Simulation summary

| Compound | Space group | Case | Method | Remark | Energy gain on moving from the preferred terrace site to the preferred step site (positive if more stable at the step) [eV] | Step energy change Δβ per unit length (P moved from terrace to step) [meV/Å] | log₁₀ of the step/terrace Boltzmann population ratio per site at 25 °C (lowest-energy site of each, dilute limit) | log₁₀ of the step/terrace Boltzmann population ratio per site at 200 °C (lowest-energy site of each, dilute limit) | log₁₀ of the step/terrace Boltzmann population ratio per site at 400 °C (lowest-energy site of each, dilute limit) |
|---|---|---|---|---|---|---|---|---|---|
| Cu | Fm-3m, no. 225 | atomic phosphorus adsorbed on the (100) surface, P line density of one atom per 7.6 Å of ledge, unreconstructed vicinal (9 -1 1) face with ledges along [011] and terraces 11.4 Å across | RPBE on rescaled PBEsol geometries | the same calculation in r2SCAN+rVV10 missed its lab check; the binding is too near zero to tell its sign | 0.02 | -3 | 0.4 | 0.2 | 0.2 |